DFT results

Within ωB97X-D3(BJ), the vapor-phase ligand metathesis of NbF<sub>5</sub> with SiH<sub>2</sub>Cl<sub>2</sub> giving NbHF<sub>4</sub> and SiHCl<sub>2</sub>F is found to have an interatomic distance R(Nb-H) of the newly created bond in the first product of 1.73 Å, a MBO of the newly formed Nb–H bond in product 1 of 0.96, a net atomic charge of Nb in the first product by Hirshfeld partitioning of 1.05 e, a length of the newly formed Si–F bond in the second product of 1.59 Å, a Mayer bond index for the Si-F bond formed in the second product of 1.15 and a Hirshfeld charge at the Si center of the second product of 0.43 e. Within ωB97X-D3(BJ), the vapor-phase ligand metathesis of NbBr<sub>5</sub> with AlH<sub>3</sub> giving NbHBr<sub>4</sub> and AlH<sub>2</sub>Br is found to have an interatomic distance R(Nb-H) of the newly created bond in the first product of 1.69 Å, a MBO of the newly formed Nb–H bond in product 1 of 0.94, a net atomic charge of Nb in the first product by Hirshfeld partitioning of 0.59 e, a length of the newly formed Al–Br bond in the second product of 2.25 Å, a Mayer bond index for the Al-Br bond formed in the second product of 1.18 and a Hirshfeld charge at the Al center of the second product of 0.49 e.